Computed values

With rev-vdW-DF2 on r2SCAN+rVV10 geometries, we obtain for the reaction Si-CH3 + HCl → Si-Cl + CH4 of one molecule with one Si-CH3 bond in p-OSG (SiCOH) with 2 CH3 per 3 Si (cell composition Si₂₇C₁₈O₄₅H₅₄) (at one 1.84 Å bond picked as typical, with the attacked Si bonded to 3 O and 1 C, and the leaving C to 3 H and 1 Si at angles of 111°, 111° and 112° to the bond) (remark: the same calculation in r2SCAN+rVV10 missed its lab check on reaction energies; the glass is a bond-switching model) a reaction energy (from the free gas and the empty glass, with the by-product removed to the gas, negative if favourable) of -1.03 eV. Calculations on a neutral O atom on C's site in 4H-SiC(0001̄) covered by adsorbed hydrogen (0.98 nm² cell) with r2SCAN+rVV10 (remark: a state is metallic, and so sensitive to the k-mesh) yield a mean length of the O atom's bonds to the host (in the top atomic layer, without that site's H) of 1.86 Å. With rev-vdW-DF2, we obtain for the decomposition of chemisorbed or physisorbed CH₃NH₂ to surface-bound CH₂NH₂ and H on Al/Co-terminated CoAl(110) a C-H distance in the transition state (breaking bond) of 1.51 Å, a magnitude of the transition state's imaginary frequency (rigid slab) of 849 cm-1, a net Bader charge on the adsorbate in the transition state of -0.17 e and a zero-point correction to the forward barrier of -0.17 eV. With DFT-LDA, we obtain for a (110)-oriented rock-salt MgO/BeO superlattice (4 and 2 cation planes in turn, stress-free, space group P21, pseudocubic axes a ≤ b, single domain at 0 K and fixed strain) (remark: not checked against measurements; r2SCAN+rVV10 misses the rise in permittivity seen in real (Be,Mg)O films) a mean static permittivity of 11.0, a static permittivity normal to the layers of 8.90, a static permittivity along a of 13.4, a static permittivity along b of 7.72 and a static permittivity along c of 11.9. With ωB97M-V//ωB97X-D3(BJ), we obtain for the gas-phase reaction ZrCl(OH)⁻ → ZrCl⁻ + OH (remark: not checked against measurements) a dissociation energy at 0 K of 5.63 eV. With HISS + one-dimensional multiphonon theory with HSE06 coupling, we obtain for Re on Zr's site in monoclinic ZrO2 (P21/c) (net spin 2 μB at charge +1 and 3 μB at charge 0) (remark: a lower electronic state was found; other routes probably dominate; near or past the s-wave limit, so it only shows fast capture; depends on where the coupling is taken; such values missed their lab check badly, and real capture can be far faster) a direct multiphonon capture cross-section at 300 K (electron capture at charge +1) of 4.7e-16 cm². With r2SCAN ΔSCF on r2SCAN+rVV10 geometries, we obtain for an N atom (in C10H31N5Ta; bonded to H, 2 C and Ta; donating an H bond to O) of reacted Ta(NMe2)5 (turned into C10H31N5Ta (with H from the slab, on Hf and O)) on hydroxyl-covered monoclinic HfO₂(1̄11) with OH densities of 2.3 nm⁻² (terminal) and 2.3 nm⁻² (bridging) (coverage 0.76 per nm²) (remark: not checked against measurements; other products may be lower) a core-level N 1s binding-energy shift (relative to N bonded to 2 C and Ta in gaseous Ta(NMe2)5, the mean over its unlike such atoms) of 1.76 eV, an initial-state part of the N 1s shift (relative to N bonded to 2 C and Ta in gaseous Ta(NMe2)5, the mean over its unlike such atoms) of 2.05 eV and a final-state (screening) part of the N 1s shift (relative to N bonded to 2 C and Ta in gaseous Ta(NMe2)5, the mean over its unlike such atoms) of -0.29 eV. With ωB97M-V//ωB97X-D3(BJ), we obtain for the protonolysis reaction MoCl₄(g) + N₂H₄(g) → Mo(NH₂NH)Cl₃(g) + HCl(g) (remark: this method missed its lab check on activation energies; the saddle lies below the separated products) an activation enthalpy at 298 K (from separated reactants, triplet path) of -29.0 kJ/mol.